Simulation summary

compound; symmetry; case; functional; computed largest eigenvalue gap in the neighborhood of the Fermi level [eV]; computed gap between the highest occupied and lowest unoccupied levels [eV]
Cd3B2O6; P-1; neutral O vacancy (site 2 of 6), 44-atom cell; DD-r2SCANH; 3.830; 3.830